Simulation summary

Si in Fd-3m, Si vacancy at the 30° Shockley partial, Burgers vector 1/6⟨112⟩, line along ⟨110⟩, glide plane (111), core structure: glide set, with its core atoms paired along the line, one defect per 15.4 Å of line; r²SCAN; distance of its best site from the core's centre (charge 0) 2.0 Å; excess Voronoi volume of its best site in the clean core (charge 0) 8.2 %
SiC (silicon carbide) in P6₃mc, Si vacancy at the C core of the basal 90° Shockley partial, 4H polytype, Burgers vector 1/3⟨1-100⟩, line along ⟨11-20⟩, glide plane (0001), core structure: glide set, with the single-period reconstruction, one defect per 12.3 Å of line; r²SCAN (remark: a neighbour fills the vacancy at the core or in the bulk); distance of its best site from the core's centre (charge 0) 0.8 Å; excess Voronoi volume of its best site in the clean core (charge 0) 2.1 %